Crystal, Symmetry, Case, Functional, Remark, Result
"thermal ALD of CuAl2 on Al/Cu-terminated θ-CuAl2(101) from Cu(dmap)2, then Al(CH3CH(CH2)CH3)3", -, "doses: 10 Pa for 2 s then 100 Pa for 10 s, with 5 s purges, dmap: 1-dimethylamino-2-propoxide", a mean-field microkinetic model on optB88-vdW//rev-vdW-DF2 (worse than guessing on published processes), "this model missed its lab check; the precursor already loosens a ligand as it lands; the model has no sink for the precursor's carbon, so any that stays limits growth; saturation is unsure, as dense layers rebuild the surface; no growth of CuAl2, with solid C favoured; that may be false, as this functional puts deposition too far uphill; the co-reactant alone keeps depositing its own metal; not yet steady", net Al loading per cycle at T = 200 °C 0.072 atoms/nm²; net Cu loading per cycle at T = 200 °C 0.084 atoms/nm²; net Al loading per cycle at T = 300 °C 0.00 atoms/nm²; net Cu loading per cycle at T = 300 °C 0.043 atoms/nm²; net Al loading per cycle at T = 400 °C 0.00 atoms/nm²; net Cu loading per cycle at T = 400 °C 0.013 atoms/nm²
amorphous ternary oxide containing gallium and zinc in a mole ratio of 1 to 2, -, "O atom (bonded to 4 Zn at 1.91 to 2.17 Å), melt-quench model no. 3, without defects", DFT (r2SCAN), such values missed their lab check; a learned potential made the glass, ¹⁷O C_Q 1.40 MHz; electric-field-gradient (EFG) asymmetry η 0.69
"amorphous multicomponent oxide with In, Ga and Zn cations in a mole ratio of 3:1:2", -, "O atom (bonded to 3 In and 1 Ga; 3.69 Å from the defect) at interstitial H (charge -1; as a hydroxyl; nearest metals Ga at 2.6 Å, In at 2.7 Å, In at 2.7 Å, Zn at 2.8 Å and Zn at 2.8 Å)", HSE06 on r²SCAN geometries, "such values missed their lab check; a learned potential made the glass; metals trap two of the electrons, and in HSE06 such forms are almost never as stable as charge +1; includes a lasting rearrangement of the glass", ¹⁷O C_Q 2.56 MHz
"amorphous multicomponent oxide with In, Ga and Zn cations in a mole ratio of 2:3:1", -, "Zn atom (bonded to 5 O; to 4 O without the defect; 3.67 Å from the defect) at interstitial H (charge -1; as H on metal; nearest metals In at 1.8 Å, Ga at 1.9 Å, In at 2.5 Å, Zn at 2.6 Å and In at 3.2 Å)", DFT (r2SCAN), such values missed their lab check; a learned potential made the glass; usually not the lowest form at this charge, QCC C_Q for Zn-67 19.3 MHz; electric-field-gradient (EFG) asymmetry η 0.37
β-Ga₂O₃, -, "substitutional Hf on the Ga site complexed with substitutional Zn on the Ga site (Hf_Ga–Zn_Ga), charge +1, spin 1/2, on the Ga site with 4 O at a mean 1.84 Å and the Ga site with 6 O at a mean 2.00 Å, about C1 symmetry, nucleus: Ga with 4 O at 1.82 to 1.87 Å, 3.19 Å from the atom with the most spin", DD-PBE0 on HSE06 geometries, the isotropic part lacks core polarization, gallium-69 contact hyperfine constant -28.0 MHz; dipolar hyperfine coupling T(⁶⁹Ga) (A∥ = A_iso + 2T) 0.60 MHz
equilibrium [TaO(OH)₄(H₂O)]⁻ + C₂H₆O₂ ⇌ [Ta(C₂H₄O₂)(OH)₄]⁻ + 2 H₂O in aqueous solution, -, "ligand, in any protonation state: ethylene glycol", DLPNO-CCSD(T)/CBS//B3LYP-D4 plus ωB97M-V/SMD solvation with no outer waters, "not checked against measurements, and ωB97M-V/SMD's mean absolute error on binding constants is 9.3 log units", base-10 logarithm of the equilibrium constant at 25 °C 2.4
"uncovered (100) face of Si₀.₅Ge₀.₅, reconstructed into asymmetric dimers with primitive (2×2) periodicity", -, "C atom (in C5MoO5; bonded to O and Mo; one of 5 alike) of reacted Mo(CO)6 (split into C5MoO5 (on Ge and Si) and CO (on Si)), adsorbate coverage of 0.82 per nm²", PBEsol ΔSCF on r²SCAN+rVV10 geometries, "its lab check passed, but had no case like this; one random arrangement of the alloy; other products may be lower; less sure, as electrons probably drifted into a level that the hole pulls down", "C 1s binding energy (referenced to the vacuum level of the adsorbate-free surface, calibrated to one measured line) 291.50 eV"
diamond cubic Si, Fd-3m, "interstitial F next to interstitial O, net spin 0 μB at charge +1 and 1 μB at charge 0", r²SCAN + one-dimensional multiphonon theory with HSE06 coupling, "one charge is never the lowest (negative U); such values missed their lab check badly, and real capture can be far faster", "hole trapping cross-section at 300 K, direct multiphonon mechanism, trap charge 0 before capture 2.7e-16 cm²"
HCN/Rh(100) adsorption system, -, -, rev-vdW-DF2, this method missed its lab check, adsorbate binding energy (negative = attractive) -2.20 eV; formation energy w.r.t. CH₄(g) + NH₃(g) + H₂(g) 1.01 eV
slab of Pca2_1 Hf₀.₅Zr₀.₅O₂(111) in contact on both sides with the (111) surface of short-circuited platinum electrodes, -, "6 cation planes thick, ordered alloy, fcc Pt strained to fit the film, abrupt single-domain model, polarization counted from cubic fluorite, with La in place of all the outermost cations and 1/2 O removed for each outermost cation at its top interface, polarized away from the top interface", PBEsol on r²SCAN+rVV10 geometries, the same calculation in HSE06 missed its lab check, Schottky barrier for electrons Φ_Bn (P away from the contact) 3.01 eV; electron SBH at the interface on the head side of the polarization vector 2.04 eV; p-type Schottky barrier with polarisation pointing away from the interface 0.91 eV; E_F − E_V at the interface that the polarisation points towards 1.89 eV
beta-Si3N4, P63/m, "Mg on Si's site next to P on Si's site, in its lowest form at each charge", DFT (r2SCAN), not checked against measurements, "(0/-) thermodynamic transition level above the valence band edge 0.41 eV; dε(0/-1)/dP, referenced to the VBM 0 meV/GPa; d(E_C − E_T)/dp, 0/-1 level 14 meV/GPa"
reaction HfF* → Hf* + F* on the Hf/N-terminated HfN(100) surface, -, -, RPBE//rev-vdW-DF2, -, activation energy from the adsorbed reactant 1.49 eV
SiH₂Cl₂* → SiHCl₂* + H* over Si-terminated Mo₃Si(110) in the presence of 3.0 CO per nm², -, periodic surface cell of 1.35 square nanometres, RPBE//rev-vdW-DF2, not checked against measurements; an adsorbed state may be short-lived; it may split as it lands, "reaction energy E_rxn, non-interacting separate adsorbates 0.19 eV"
amorphous phase of MgSiO₃, -, "reaction Si-O + HBr → Si-Br + H-O of one molecule with one Si-O bond, at one 1.64 Å bond between the attacked Si (bonded to 4 O) and the leaving O (bonded to 1 Si and 2 Mg, at 116° and 134° to the bond), selected for its low transition state", r²SCAN+rVV10, a learned potential made the glass; other bonds change too, ΔZPE of the pre-reaction complex (vs. free molecule + bare glass) 0.07 eV; reaction-energy zero-point correction ΔZPE (free gas and pristine glass as reference) 0.16 eV
"amorphous multicomponent oxide with In, Ga and Zn cations in a mole ratio of 1:2:1", -, "O atom (of a hydroxyl; neighbours Ga at 1.93 Å (which has 5 O), Ga at 1.94 Å (4 O); H at 0.970 Å; 0.97 Å from the defect) at interstitial H (charge +1; as a hydroxyl; nearest metals Ga at 2.5 Å, Ga at 2.5 Å, Zn at 2.9 Å, In at 3.0 Å and In at 3.9 Å), broadening width 1 eV, energies corrected to reproduce the experimental peak in ZnO", LAK with a full core hole on r²SCAN geometries, not checked against measurements; a learned potential made the glass, O K-edge XAS peak cross-section (1st of 2 peaks) 1.29 Mb; maximum cross-section σ_max of O K-edge absorption peak 2 of 2 1.38 Mb
amorphous InGaZnO4 with 6.9 OH per nm², -, "band of the Mo-Cl stretch of Cl bonded to Mo (mixed with the In-O stretch of OH bonded to Ga and In; one mode per cell) at the reacting site before the step O-H* + O-MoO2Cl* → (O)2MoO2* + HCl (earlier: MoO2Cl2 binds at O-H and loses Cl as HCl), 1.2 nm² cell", DFT (PBEsol), "not checked against measurements; one small patch, and a learned potential made the glass; less sure, as it couples to atoms that were held; rough, from few k-points", in-plane infrared intensity I_x + I_y per cell 13 km/mol
Ga diffusion along the Σ7 (21-30)[0001] symmetric tilt grain boundary in hcp Ru, -, -, RPBE, the same calculation in r2SCAN missed its lab check, migration energy of the Ga–vacancy pair on Ru sites along [4-510] 2.40 eV
the reaction CCHCHCHCHC* → CCHCHCHCC* + H* on Pt(111), -, -, r²SCAN+rVV10//rev-vdW-DF2, not checked against measurements, "reaction energy E_rxn, non-interacting separate adsorbates 0.18 eV"
gaseous Al(NEt2)3, -, name: tris(diethylamido)aluminium, G0W0@ωB97X-D3(BJ)//ωB97X-D3(BJ), not checked against measurements, "E_B of occupied level 14 (numbered from the HOMO, degenerate levels grouped) 16.0 eV; E_B of occupied level 15 (numbered from the HOMO, degenerate levels grouped) 18.8 eV; E_B of occupied level 16 (numbered from the HOMO, degenerate levels grouped) 19.2 eV; E_B of occupied level 17 (numbered from the HOMO, degenerate levels grouped) 20.3 eV; E_B of occupied level 18 (numbered from the HOMO, degenerate levels grouped) 22.6 eV; E_B of occupied level 19 (numbered from the HOMO, degenerate levels grouped) 24.1 eV"
diamond-cubic Ge, -, "Co on a lattice site (Co_Ge), at the measured lattice, charge 0, spin 1/2, about C3v symmetry, nucleus: Co with 4 Ge at 2.35 to 2.38 Å, part of the defect and with the most spin", hybrid DFT (HSE06), "transition-metal guests' couplings missed their lab check; may be spin-contaminated; the orbital term is left out, and may be large", ⁵⁹Co HFC principal value A_ii of least magnitude -39.1 MHz; cobalt-59 hyperfine coupling tensor eigenvalue with the second-largest absolute value -172 MHz; largest-magnitude ⁵⁹Co principal HFCC A_ii -172 MHz; core spin-polarization correction to the ⁵⁹Co isotropic hyperfine parameter a_iso -529 MHz
N₂ on GaN(0001) terminated by a 3:1 mix of NH₂ and NH₃ on the top Ga atoms, -, "molecular adsorption, coverage 0.95 nm⁻²", rev-vdW-DF2//r²SCAN+rVV10, not checked against measurements; the slab has an unscreened polarization field, "electronic adsorption energy ΔE_ads, exothermic negative -0.09 eV"
amorphous ternary oxide containing indium and zinc in a mole ratio of 1 to 1, -, "O atom (bonded to 3 In and 1 Zn at 2.02 to 2.39 Å), melt-quench model no. 7, without defects", DFT (r2SCAN), such values missed their lab check; a learned potential made the glass, ¹⁷O C_Q -2.39 MHz; electric-field-gradient (EFG) asymmetry η 0.18
RhF₃ on Al/Rh-terminated RhAl(110) with 7.9 preadsorbed C atoms/nm², -, periodic surface cell of 1.01 square nanometres, rev-vdW-DF2, the surface itself rearranges; a bond is so stretched that an adsorbate may be little more than its pieces; the layer rearranges into a lower form than its reference; an adsorbed state may be short-lived; may include a further rebuilding of the surface; the layer is metastable, "Bader net charge Q_ads -2.18 e; work function change upon adsorption, ΔΦ 0.59 eV; highest adsorbate normal-mode frequency (harmonic approximation) 541 cm^-1"
SiO2 on Si(111), -, "O vacancy (charge 0; 2.5 Å into the amorphous SiO2 from the interface; nearest its centre are Si at 1.2 Å, Si at 1.5 Å and O at 1.9 Å) in a stack", PBEsol on HSE06 geometries, atoms' shifts narrowly missed their lab check; one small model of the interface, "defect-induced Si 2p core-level binding-energy shift without final-state effects, for an individual atom 1.2 Å from the defect centre -0.24 eV; defect-induced Si 2p core-level binding-energy shift without final-state effects, for an individual atom 1.5 Å from the defect centre -0.24 eV; defect-induced O 1s core-level binding-energy shift without final-state effects, for an individual atom 1.9 Å from the defect centre 0.04 eV; defect-induced O 1s core-level binding-energy shift without final-state effects, for an individual atom 2.3 Å from the defect centre 0.11 eV; defect-induced O 1s core-level binding-energy shift without final-state effects, for an individual atom 2.4 Å from the defect centre 0.04 eV; initial-state ΔBE(O 1s) due to the defect (single atom, lower ΔBE of 2 site types 2.5 Å from defect center) 0.00 eV"